AlNi (Pm-3m, #221), step running along the [001] direction on the (110) facet, stepped (430) surface, 14.2 Å terraces separated by unreconstructed monolayer-high steps, edge termination favored by PBEsol at the middle of the chemical potential range, least coordinated site Al with 8 neighbors, 0.5 Al atoms per period above the bulk-plus-terrace count | LDA on rescaled PBEsol geometries (remark: such dipoles came out smaller than the few measured ones) | step dipole moment per repeat unit (positive when it reduces the work function) 0.273 D
Mo (Im-3m, #229), step running along the [001] direction on the (110) facet, one atomic layer in height, derived from (310) without reconstruction, steps separated by terraces of width 4.4 Å | r2SCAN+rVV10 on rescaled PBEsol geometries (remark: such dipoles came out smaller than the few measured ones) | step dipole moment per repeat unit (positive when it reduces the work function) 0.303 D
CoSi2, close-packed ledge of type A, with a fourfold microfacet, on (111)-oriented surfaces, C1 (fluorite) structure, non-reconstructed stepped (223) surface, whole Si-Co-Si sandwich outermost, stoichiometric one-layer steps between 15.2 Å terraces, energetically second most favourable edge in PBEsol halfway between the chemical potential limits, edge coordination down to 5 at Si | r2SCAN+rVV10 on rescaled PBEsol geometries (remark: such dipoles came out smaller than the few measured ones) | step dipole moment per repeat unit (positive when it reduces the work function) 0.360 D
Ir (Fm-3m, #225), step running along the [010] direction on the (100) facet, one atomic layer in height, derived from (701) without reconstruction, steps separated by terraces of width 13.4 Å | DFT (PBEsol) (remark: such dipoles came out smaller than the few measured ones) | step dipole moment per repeat unit (positive when it reduces the work function) 0.292 D